First-principles data

Calculations on monoclinic (P21/c) Hf0.5Zr0.5O2 with Be on 3.12% of the cation sites and compensating vacancies on 1.56% of the O sites (stress-free, one quasi-random Zr16Hf15BeO63 cell) with r2SCAN+rVV10 yield a mean Born effective charge of Be of 2.03 e, a mean Born effective charge of Hf of 5.16 e, a mean Born effective charge of Zr of 5.22 e and a mean Born effective charge of O of -2.59 e.